SevenNet-0 (machine-learned potential) gives In2O3 (No. 12) an energy relative to the Ia-3 structure of 97.65 meV/atom.
DFT-LDA gives La2O3 (No. 62) (remark: doubtful: it includes the strain energy of another functional's geometry) an energy relative to the Ia-3 structure of 57.16 meV/atom.
r²SCAN+rVV10 predicts that A-type Y2O3 (No. 164) (remark: doubtful: it includes the strain energy of another functional's geometry) has an energy relative to the Ia-3 structure of 42.73 meV/atom.
PET-OMat-S (machine-learned potential) gives corundum-type Mn2O3 (R-3c) (remark: not the ground state) an energy relative to the Ia-3 structure of 62.46 meV/atom.
r²SCAN+rVV10 gives open-framework Si (Si24) (Cmcm) an energy relative to the Ia-3 structure of -52.49 meV/atom.
DFT (r2SCAN) predicts that A-type Gd2O3 (remark: doubtful: it includes the strain energy of another functional's geometry) has an energy relative to the Ia-3 structure of 30.56 meV/atom.